Formula & Symmetry & Case & Theory & Remark & Substitution energy [eV] \\
\hline
Sn$_3$TaS$_4$Se$_4$ & P2/m, #10 & Te on the S site (TeS) (next to 2 Sn and 1 Ta), 1 in 8 & r2SCAN+D3(BJ) & - & 1.0 \\
ordered Hf$_{0.2}$Ti$_{0.8}$Te$_2$ & P$\bar{3}$m1, #164 & S on the Te site (STe) (site 5 of 5), 1 in 30 & HSE06+D3(BJ) & doubtful: it includes the strain energy of another functional's geometry & -1.0 \\
AlIn$_5$N$_5$As & P1, #1 & Zn on the In site (ZnIn) (site 3 of 5), 1 in 10 & PBEsol & - & 0.4 \\
calcium metavanadate (CaV$_2$O$_6$) & C2/m, #12 & W on the vanadium site (W$_{V}$), 1 in 6 & WC & doubtful: it includes the strain energy of another functional's geometry & 1.5 \\